Computed values

With transition-state theory on rev-vdW-DF2//r²SCAN+rVV10 (no better than guessing on published processes), we obtain for the initial uptake of methoxo(methyl)bis(methylcyclopentadienyl)hafnium with no inhibitor on bare Cu(111) versus α-cristobalite SiO2(101) with 4.9 NH2 per nm² (precursor pressure at the surface 10 Pa) (remark: this method missed its lab check on sticking probabilities; first steps on ideal surfaces, not a film's selectivity; the limits are for a further step that takes 1 s or no time; the slab has a lower form; this approach missed its lab check on selectivity; uptake on Cu(111) may be too high) a lower limit of log10 of the uptake rate on Cu(111) over that on aminated cristobalite (150 °C) of 2.7, a lower limit of log10 of the uptake rate on Cu(111) over that on aminated cristobalite (250 °C) of 2.3, a lower limit of log10 of the uptake rate on Cu(111) over that on aminated cristobalite (350 °C) of 2.1, a upper limit of log10 of the uptake rate on Cu(111) over that on aminated cristobalite (150 °C) of 11.0, a upper limit of log10 of the uptake rate on Cu(111) over that on aminated cristobalite (250 °C) of 9.0 and a upper limit of log10 of the uptake rate on Cu(111) over that on aminated cristobalite (350 °C) of 7.8.